First-principles data

Compound & Symmetry & Case & Functional & Remark & Result \\
\hline
ordered Ga$_{0.75}$Al$_{0.25}$P & P$\bar{4}$3m, no. 215 & Ir substitutional on Ga (Ir$_{\mathrm{Ga}}$), an ordered alloy & r2SCAN meta-GGA & this charge state isn't settled & Bader charge of the Ir atom (defect charge 0) -0.18 e; Bader charge of the Ir atom (defect charge -1) -0.19 e; Bader charge of the Ir atom (defect charge -2) -0.32 e \\
rutile GeO2 & P42/mnm & Ir on Ge's site & r2SCAN meta-GGA & - & Bader charge of the Ir atom (defect charge +2) 2.26 e; Bader charge of the Ir atom (defect charge +1) 2.14 e; Bader charge of the Ir atom (defect charge 0) 1.89 e; Bader charge of the Ir atom (defect charge -1) 1.55 e \\